Relaxed structures from a DFT study of Re on Si's site at the 30° Shockley partial in Si (Fd-3m)

They can include metastable forms and reference structures, such as a clean host or a free molecule. Learned potentials proposed many of the starting structures, and made any amorphous part.

The defect in the perfect supercell (ReSi575, net moment 1 μB), relaxed in r2SCAN:
576
Lattice="20.0042 -18.8602 0 20.0042 18.8602 0 0 0 15.3993" pbc="T T T"
Si 20.005 -16.502 0.001
Si 22.228 -15.716 0
Si 15.559 -13.358 0.001
Si 22.228 -13.358 0
Si 17.782 -12.573 0
Si 24.451 -12.573 -0.001
Si 11.113 -10.216 0
Si 17.782 -10.216 0
Si 24.451 -10.215 -0.001
Si 13.336 -9.43 0
Si 20.005 -9.43 0
Si 13.336 -7.073 0
Si 20.005 -7.073 0
Si 8.891 -6.287 0
Si 15.559 -6.287 0
Si 22.227 -6.287 -0.001
Si 28.898 -6.274 0.017
Si 8.891 -3.929 0
Si 15.559 -3.929 0
Si 22.227 -3.929 0
Si 28.897 -3.921 0.001
Si 35.566 -3.927 0.004
Si 4.445 -3.143 0
Si 11.114 -3.143 0
Si 17.782 -3.144 0
Si 24.45 -3.143 0
Si 31.117 -3.134 0.009
Si 4.445 -0.786 0
Si 11.114 -0.786 0
Si 17.782 -0.786 0
Si 24.45 -0.786 0
Si 31.118 -0.776 0.007
Si 37.788 -0.785 0.001
Si 0.001 0.001 0.001
Si 6.668 -0.001 0
Si 13.336 0 -0.001
Si 20.005 0 0
Si 26.673 0 0.001
Si 33.342 0.003 0.003
Si 6.667 2.357 0
Si 13.336 2.357 -0.001
Si 20.004 2.358 0
Si 26.672 2.358 0
Si 33.341 2.36 0.002
Si 8.89 3.142 -0.001
Si 15.559 3.142 0
Si 22.227 3.143 0
Si 28.895 3.143 0.001
Si 35.564 3.145 0.001
Si 8.89 5.499 -0.001
Si 15.559 5.5 -0.001
Si 22.227 5.501 0
Si 28.895 5.501 0
Si 11.112 6.285 -0.001
Si 17.781 6.287 0
Si 24.449 6.287 0
Si 31.118 6.287 0.001
Si 17.781 8.645 -0.001
Si 24.449 8.644 0
Si 20.004 9.431 0
Si 26.672 9.43 0
Si 13.341 11.777 0.007
Si 20.006 11.788 0.002
Si 26.673 11.788 0
Si 15.569 12.578 0.007
Si 22.228 12.574 0.001
Si 22.227 14.931 0.001
Si 17.783 15.718 0.002
Si 18.893 -15.716 1.926
Si 18.893 -13.359 1.925
Si 25.561 -13.359 1.924
Si 14.448 -12.573 1.925
Si 21.116 -12.573 1.925
Si 14.448 -10.216 1.925
Si 21.116 -10.216 1.924
Si 27.784 -10.216 1.924
Si 10.002 -9.43 1.925
Si 16.67 -9.43 1.925
Si 23.339 -9.43 1.924
Si 10.002 -7.073 1.925
Si 16.67 -7.073 1.925
Si 23.339 -7.073 1.924
Si 30.01 -7.073 1.93
Si 12.225 -6.287 1.925
Si 18.893 -6.287 1.924
Si 25.562 -6.286 1.925
Si 32.228 -6.281 1.934
Si 5.557 -3.929 1.925
Si 12.225 -3.929 1.925
Si 18.893 -3.93 1.924
Si 25.561 -3.928 1.925
Si 32.23 -3.926 1.927
Si 7.78 -3.143 1.925
Si 14.447 -3.144 1.924
Si 21.116 -3.143 1.925
Si 27.783 -3.141 1.926
Si 34.453 -3.142 1.927
Si 1.112 -0.785 1.926
Si 7.78 -0.786 1.925
Si 14.448 -0.786 1.924
Si 21.116 -0.786 1.925
Si 27.784 -0.784 1.927
Si 34.453 -0.785 1.927
Si 3.335 0 1.925
Si 10.002 0 1.925
Si 16.67 -0.001 1.924
Si 23.339 0 1.925
Si 30.004 0.006 1.931
Si 36.675 0.001 1.926
Si 3.335 2.358 1.925
Si 10.002 2.357 1.924
Si 16.671 2.357 1.924
Si 23.338 2.358 1.925
Si 30.006 2.362 1.928
Si 36.675 2.358 1.926
Si 5.557 3.144 1.925
Si 12.225 3.142 1.925
Si 18.893 3.143 1.925
Si 25.561 3.144 1.925
Si 32.229 3.145 1.927
Si 12.224 5.5 1.924
Si 18.893 5.501 1.925
Si 25.561 5.501 1.925
Si 32.229 5.502 1.926
Si 7.78 6.287 1.924
Si 14.447 6.286 1.922
Si 21.116 6.287 1.925
Si 27.784 6.287 1.925
Si 14.447 8.645 1.923
Si 21.116 8.644 1.925
Si 27.784 8.645 1.925
Si 10.002 9.431 1.923
Si 16.67 9.433 1.923
Si 23.338 9.43 1.925
Si 16.678 11.79 1.933
Si 23.339 11.788 1.926
Si 18.899 12.575 1.929
Si 25.562 12.574 1.926
Si 18.895 14.932 1.926
Si 21.117 15.717 1.926
Si 22.227 -15.717 3.85
Si 22.227 -13.359 3.85
Si 17.782 -12.573 3.85
Si 24.45 -12.573 3.849
Si 17.782 -10.216 3.85
Si 24.45 -10.216 3.849
Si 13.336 -9.43 3.85
Si 20.004 -9.43 3.849
Si 26.672 -9.43 3.849
Si 13.336 -7.073 3.85
Si 20.004 -7.073 3.849
Si 26.672 -7.072 3.85
Si 15.558 -6.287 3.849
Si 22.227 -6.287 3.849
Si 8.891 -3.929 3.85
Si 15.559 -3.93 3.849
Si 22.227 -3.929 3.85
Si 28.896 -3.929 3.849
Si 11.114 -3.143 3.85
Si 17.782 -3.144 3.849
Si 24.449 -3.143 3.85
Si 31.118 -3.142 3.85
Si 11.114 -0.786 3.85
Si 17.782 -0.787 3.849
Si 24.45 -0.786 3.85
Si 6.668 0 3.85
Si 13.336 -0.001 3.85
Si 20.004 0 3.85
Si 6.668 2.358 3.85
Si 13.336 2.357 3.849
Si 20.004 2.358 3.85
Si 8.891 3.144 3.849
Si 15.559 3.143 3.849
Si 22.227 3.144 3.85
Si 8.891 5.501 3.849
Si 15.559 5.501 3.848
Si 22.227 5.501 3.85
Si 11.114 6.287 3.849
Si 17.781 6.287 3.849
Si 24.45 6.287 3.85
Si 11.113 8.645 3.848
Si 17.78 8.645 3.849
Si 24.45 8.644 3.85
Si 13.335 9.432 3.847
Si 20.004 9.43 3.85
Si 20.005 -16.503 3.85
Si 15.559 -13.359 3.85
Si 11.113 -10.215 3.85
Si 8.891 -6.287 3.85
Si 28.894 -6.287 3.85
Si 35.564 -3.928 3.851
Si 4.446 -3.143 3.85
Si 4.446 -0.786 3.85
Si 31.117 -0.784 3.852
Si 37.786 -0.786 3.851
Si 0.001 0 3.85
Si 26.672 0.001 3.851
Si 33.34 0.001 3.852
Si 26.672 2.359 3.851
Si 33.34 2.358 3.851
Si 28.894 3.146 3.852
Si 35.563 3.144 3.851
Si 28.894 5.503 3.851
Si 31.118 6.288 3.851
Si 26.672 9.43 3.85
Si 13.338 11.79 3.856
Si 20.008 11.788 3.853
Si 26.673 11.788 3.85
Si 15.56 12.575 3.853
Si 22.229 12.574 3.852
Si 22.228 14.931 3.851
Si 17.782 15.717 3.851
Si 18.893 -15.717 5.775
Si 18.893 -13.359 5.775
Si 25.561 -13.359 5.774
Si 14.447 -12.573 5.775
Si 21.115 -12.574 5.775
Si 14.447 -10.216 5.775
Si 21.116 -10.216 5.774
Si 27.784 -10.216 5.773
Si 10.002 -9.43 5.775
Si 16.67 -9.43 5.774
Si 23.338 -9.43 5.774
Si 10.003 -7.072 5.775
Si 16.67 -7.073 5.774
Si 23.337 -7.073 5.774
Si 30.005 -7.072 5.775
Si 12.225 -6.287 5.775
Si 18.892 -6.287 5.774
Si 25.559 -6.287 5.774
Si 32.227 -6.285 5.775
Si 5.558 -3.929 5.775
Si 12.225 -3.929 5.775
Si 18.892 -3.93 5.774
Si 25.561 -3.929 5.774
Si 32.228 -3.928 5.774
Si 7.78 -3.143 5.775
Si 14.448 -3.144 5.774
Si 21.115 -3.143 5.774
Si 27.784 -3.144 5.775
Si 34.451 -3.143 5.776
Si 1.112 -0.786 5.775
Si 7.78 -0.786 5.775
Si 14.448 -0.787 5.774
Si 21.116 -0.786 5.774
Si 27.784 -0.786 5.775
Si 34.452 -0.786 5.776
Si 3.334 0 5.775
Si 10.002 0 5.774
Si 16.671 -0.001 5.774
Si 23.338 0 5.775
Si 30.006 0.002 5.776
Si 36.674 0 5.776
Si 3.334 2.358 5.775
Si 10.002 2.357 5.774
Si 16.671 2.356 5.773
Si 23.338 2.358 5.775
Si 30.006 2.359 5.776
Si 36.674 2.357 5.775
Si 5.557 3.144 5.774
Si 12.225 3.143 5.774
Si 18.893 3.143 5.774
Si 25.561 3.144 5.775
Si 32.229 3.144 5.776
Si 12.225 5.5 5.774
Si 18.893 5.501 5.774
Si 25.561 5.502 5.775
Si 32.229 5.501 5.775
Si 7.78 6.287 5.774
Si 14.447 6.286 5.773
Si 21.116 6.287 5.775
Si 27.783 6.288 5.776
Si 14.448 8.644 5.771
Si 21.115 8.644 5.775
Si 27.784 8.645 5.776
Si 10.002 9.431 5.773
Si 16.67 9.43 5.774
Si 23.338 9.43 5.775
Si 16.67 11.788 5.778
Si 23.34 11.788 5.776
Si 18.893 12.574 5.777
Si 25.562 12.574 5.776
Si 18.893 14.931 5.776
Si 21.116 15.717 5.775
Si 20.004 -16.503 7.7
Si 22.227 -15.717 7.7
Si 15.559 -13.359 7.7
Si 22.227 -13.359 7.699
Si 17.781 -12.574 7.7
Si 24.449 -12.574 7.699
Si 11.114 -10.216 7.7
Si 17.781 -10.216 7.699
Si 24.45 -10.216 7.699
Si 13.336 -9.43 7.7
Si 20.004 -9.43 7.699
Si 26.672 -9.43 7.698
Si 13.336 -7.073 7.7
Si 20.002 -7.073 7.699
Si 26.671 -7.072 7.698
Si 8.892 -6.286 7.7
Si 15.559 -6.287 7.7
Si 22.224 -6.287 7.698
Si 28.894 -6.287 7.7
Si 8.891 -3.929 7.7
Si 15.559 -3.93 7.7
Si 22.226 -3.929 7.699
Si 28.895 -3.929 7.7
Si 35.563 -3.929 7.701
Si 4.446 -3.143 7.7
Si 11.114 -3.143 7.7
Si 17.782 -3.144 7.699
Si 24.448 -3.143 7.699
Si 31.118 -3.142 7.699
Si 4.446 -0.786 7.7
Si 11.114 -0.786 7.699
Si 17.782 -0.786 7.699
Si 24.45 -0.786 7.7
Si 31.117 -0.785 7.7
Si 37.786 -0.786 7.7
Si 0 0 7.7
Si 6.668 0 7.7
Si 13.336 -0.001 7.699
Si 20.005 0 7.7
Si 26.672 0.001 7.7
Si 33.34 0 7.701
Si 6.668 2.357 7.699
Si 13.336 2.356 7.699
Si 20.004 2.357 7.7
Si 26.672 2.358 7.7
Si 33.34 2.358 7.701
Si 8.891 3.143 7.699
Si 15.56 3.14 7.698
Si 22.227 3.143 7.7
Si 28.895 3.144 7.701
Si 35.563 3.143 7.7
Si 8.891 5.5 7.699
Si 15.56 5.497 7.696
Si 22.227 5.501 7.7
Si 28.895 5.502 7.701
Si 11.114 6.286 7.699
Si 17.781 6.287 7.7
Si 24.449 6.287 7.7
Si 31.118 6.287 7.7
Si 11.113 8.643 7.698
Si 17.781 8.645 7.7
Si 24.45 8.645 7.7
Si 13.335 9.428 7.696
Si 20.004 9.43 7.7
Si 26.672 9.431 7.7
Si 13.335 11.785 7.694
Si 20.004 11.788 7.701
Si 26.673 11.788 7.701
Si 15.556 12.574 7.702
Si 22.227 12.574 7.701
Si 22.228 14.931 7.7
Si 17.782 15.717 7.7
Si 18.893 -15.717 9.625
Si 18.893 -13.36 9.624
Si 25.561 -13.36 9.624
Si 14.448 -12.574 9.625
Si 21.115 -12.574 9.624
Si 14.448 -10.216 9.625
Si 21.115 -10.216 9.624
Si 27.784 -10.217 9.622
Si 10.002 -9.43 9.625
Si 16.67 -9.43 9.625
Si 23.337 -9.431 9.623
Si 10.003 -7.072 9.625
Si 16.67 -7.073 9.625
Si 23.334 -7.073 9.622
Si 30.004 -7.075 9.622
Si 12.225 -6.287 9.625
Si 18.893 -6.287 9.624
Si 25.555 -6.286 9.619
Si 32.224 -6.287 9.617
Si 5.557 -3.929 9.625
Si 12.225 -3.929 9.625
Si 18.893 -3.929 9.624
Si 25.559 -3.929 9.623
Si 32.231 -3.932 9.619
Si 7.78 -3.143 9.625
Si 14.448 -3.144 9.624
Si 21.116 -3.143 9.624
Si 27.781 -3.143 9.624
Si 34.452 -3.144 9.626
Si 1.112 -0.786 9.625
Si 7.78 -0.786 9.624
Si 14.448 -0.786 9.624
Si 21.116 -0.786 9.624
Si 27.783 -0.785 9.624
Si 34.452 -0.786 9.626
Si 3.334 0 9.625
Si 10.002 0 9.624
Si 16.671 -0.001 9.624
Si 23.339 0 9.625
Si 30.006 -0.001 9.624
Si 36.675 0 9.626
Si 3.334 2.357 9.624
Si 10.002 2.357 9.624
Si 16.671 2.356 9.623
Si 23.338 2.358 9.625
Si 30.007 2.358 9.626
Si 36.674 2.357 9.625
Si 5.557 3.143 9.624
Si 12.225 3.142 9.623
Si 18.893 3.143 9.624
Si 25.561 3.144 9.625
Si 32.229 3.143 9.626
Si 12.225 5.499 9.623
Si 18.893 5.501 9.624
Si 25.561 5.501 9.625
Si 32.229 5.501 9.625
Si 7.779 6.286 9.624
Si 14.448 6.279 9.62
Si 21.115 6.287 9.624
Si 27.784 6.287 9.625
Si 14.448 8.635 9.616
Si 21.116 8.644 9.624
Si 27.784 8.645 9.625
Si 10.002 9.429 9.623
Si 16.668 9.429 9.625
Si 23.338 9.43 9.625
Si 16.669 11.787 9.626
Si 23.339 11.788 9.625
Si 18.894 12.574 9.627
Si 25.562 12.574 9.625
Si 18.894 14.932 9.625
Si 21.116 15.717 9.625
Si 20.005 -16.502 11.55
Si 22.227 -15.717 11.549
Si 15.559 -13.36 11.55
Si 22.227 -13.36 11.549
Si 17.782 -12.574 11.55
Si 24.449 -12.574 11.549
Si 11.114 -10.216 11.55
Si 17.782 -10.216 11.549
Si 24.448 -10.217 11.548
Si 13.336 -9.43 11.55
Si 20.005 -9.43 11.549
Si 26.671 -9.432 11.546
Si 13.336 -7.073 11.55
Si 20.005 -7.073 11.549
Si 26.664 -7.075 11.542
Si 8.891 -6.286 11.55
Si 15.559 -6.287 11.549
Si 22.227 -6.287 11.549
Si 28.887 -6.288 11.541
Si 8.891 -3.929 11.55
Si 15.559 -3.929 11.549
Si 22.227 -3.929 11.549
Si 28.888 -3.933 11.548
Si 4.445 -3.143 11.55
Si 11.114 -3.143 11.549
Si 17.782 -3.144 11.549
Si 24.45 -3.143 11.549
Si 31.107 -3.149 11.532
Si 4.445 -0.786 11.549
Si 11.114 -0.786 11.549
Si 17.782 -0.786 11.549
Si 24.45 -0.786 11.549
Si 0.001 0.001 11.55
Si 6.668 -0.001 11.549
Si 13.336 0 11.549
Si 20.005 0 11.549
Si 26.673 0 11.55
Si 6.668 2.357 11.549
Si 13.336 2.357 11.549
Si 20.004 2.358 11.549
Si 26.672 2.358 11.55
Si 8.89 3.142 11.549
Si 15.559 3.141 11.548
Si 22.227 3.143 11.55
Si 8.89 5.499 11.548
Si 15.559 5.498 11.547
Si 22.227 5.501 11.549
Si 11.113 6.285 11.548
Si 17.781 6.286 11.549
Si 24.449 6.287 11.55
Si 11.113 8.641 11.545
Si 17.781 8.644 11.549
Si 24.45 8.644 11.55
Si 13.336 9.418 11.542
Si 20.004 9.43 11.549
Si 26.672 9.43 11.55
Si 13.348 11.787 11.544
Si 26.673 11.788 11.55
Si 22.228 12.574 11.55
Si 17.783 15.719 11.55
Si 35.564 -3.922 11.552
Si 31.118 -0.786 11.551
Si 37.787 -0.784 11.55
Si 33.342 -0.002 11.552
Si 33.34 2.356 11.551
Si 28.895 3.143 11.551
Si 35.563 3.143 11.55
Si 28.895 5.501 11.55
Si 31.118 6.287 11.55
Si 20.005 11.788 11.551
Si 15.574 12.585 11.562
Si 22.227 14.931 11.55
Si 18.895 -15.715 13.475
Si 18.894 -13.358 13.475
Si 25.558 -13.363 13.473
Si 14.448 -12.574 13.475
Si 21.117 -12.572 13.474
Si 14.448 -10.216 13.475
Si 21.116 -10.215 13.474
Si 27.778 -10.224 13.47
Si 10.002 -9.43 13.475
Si 16.67 -9.43 13.474
Si 23.339 -9.43 13.473
Si 10.002 -7.072 13.475
Si 16.67 -7.073 13.474
Si 23.34 -7.072 13.474
Si 29.995 -7.073 13.48
Si 12.225 -6.287 13.474
Si 18.893 -6.287 13.474
Si 25.563 -6.286 13.472
Re 32.23 -6.287 13.475
Si 5.557 -3.929 13.475
Si 12.225 -3.929 13.474
Si 18.893 -3.929 13.474
Si 25.562 -3.929 13.474
Si 32.225 -3.918 13.468
Si 7.78 -3.143 13.475
Si 14.448 -3.144 13.474
Si 21.116 -3.143 13.474
Si 27.784 -3.143 13.474
Si 34.461 -3.136 13.479
Si 1.111 -0.786 13.475
Si 7.78 -0.786 13.474
Si 14.448 -0.786 13.474
Si 21.116 -0.786 13.474
Si 27.784 -0.786 13.475
Si 34.458 -0.777 13.479
Si 3.334 -0.001 13.475
Si 10.002 0 13.474
Si 16.671 0 13.474
Si 23.339 0 13.474
Si 30.007 -0.001 13.477
Si 36.68 0.005 13.476
Si 3.333 2.356 13.474
Si 10.002 2.357 13.474
Si 16.67 2.357 13.474
Si 23.338 2.358 13.474
Si 30.007 2.357 13.475
Si 36.677 2.361 13.475
Si 5.555 3.141 13.474
Si 12.225 3.144 13.474
Si 18.893 3.143 13.474
Si 25.561 3.144 13.475
Si 32.229 3.143 13.475
Si 12.225 5.501 13.473
Si 18.893 5.501 13.474
Si 25.561 5.501 13.475
Si 32.229 5.501 13.475
Si 7.777 6.28 13.473
Si 14.449 6.285 13.472
Si 21.115 6.287 13.474
Si 27.784 6.287 13.475
Si 14.45 8.641 13.466
Si 21.115 8.644 13.474
Si 27.784 8.644 13.475
Si 9.998 9.419 13.469
Si 16.67 9.43 13.474
Si 23.338 9.43 13.475
Si 16.674 11.787 13.482
Si 23.339 11.788 13.475
Si 18.895 12.573 13.476
Si 25.561 12.574 13.475
Si 18.892 14.931 13.475
Si 21.115 15.716 13.475
Si 26.675 -9.43 15.397
Si 26.674 -7.072 15.398
Si 11.107 8.641 15.396
Si 13.33 9.412 15.387
